formula	system	functional	result
gaseous MoH2F3⁻	triplet, anion of: trifluorodihydridomolybdenum	ωB97X-D3(BJ)	shortest center-to-ligand Mo-H distance 1.672 angstrom; longest center-to-ligand Mo–H distance 1.753 angstrom; shortest center-to-ligand Mo-F distance 1.922 angstrom; longest center-to-ligand Mo–F distance 1.968 angstrom; smallest F–Mo–F bond angle 91 deg; largest F–Mo–F bond angle 171 deg
gaseous MoH2Cl4⁺	doublet, in loosely held pieces, cation of: tetrachlorodihydridomolybdenum	ωB97X-D3(BJ)	shortest d(Mo–H) 3.338 angstrom; shortest d(Mo–Cl) 2.154 angstrom
gaseous MoH5	name: molybdenum pentahydride	ωB97X-D3(BJ)	shortest center-to-ligand Mo-H distance 1.643 angstrom; longest center-to-ligand Mo–H distance 1.704 angstrom; smallest H–Mo–H bond angle 57 deg; largest H–Mo–H bond angle 117 deg